According to LDA, the (110) surface of NbAu4Ag [P4/mmm] (6.1 Å film) has a density of states within about 0.2 eV of the Fermi level of 0.622 states/eV per atom.

According to r2SCAN, Zn substituting for In (site 6 of 7) in Ti5In11 [P4mm] (1 in 22) has a substitution energy of 0.07 eV.

At the PBEsol level, Y₃NbRu₄(110) [P4/mmm] (film 4.6 angstroms in thickness) shows a surface energy of 1.55 J/m2.

At the vdW-DF3-opt1 level, CoCuIn₃(112̄0) [P3m1] (film 8.8 angstroms in thickness) shows a work function of 4.51 eV.

According to PBEsol, Sr₂Ag₂Ge(100) [C2/c] (film 9.8 angstroms in thickness) has a density of states within about 0.2 eV of the Fermi level of 0.480 states/eV per atom.

According to r2SCAN, a neutral tantalum vacancy defect (v_Ta) in TaMo₂ [I4/mmm] (27-atom supercell) has a density of states within about 0.4 eV of the Fermi level of 0.634 states/eV per atom.

At the MACE-MPA-0 (machine-learned potential) level, Nb₁₀Ge₇ [P3̄1m] shows a volume of 16.9 Å³/atom.

According to rVV10, AgAuSn(110) [F4̄3m] (film 11.3 angstroms in thickness) (remark: doubtful: it includes the strain energy of another functional's geometry) has a surface energy of 0.80 J/m2.

At the HSE06 level, Ni2Cu3In5 [Cm] (remark: doubtful: it includes the strain energy of another functional's geometry) shows an energy of formation of -0.14 eV/atom.

According to r2SCAN, the (11-20) surface of HgZnSSe [R3m] (4.0 Å film) has a surface energy of 0.18 J/m2.

At the r2SCAN+SOC level, the (10-10) surface of Mg2Ir3Sb [P-3m1] (15.3 Å film) shows a work function of 4.13 eV.

According to SOGGA, LaGaN₂ [P3₁21] has a calculated band gap of 2.64 eV.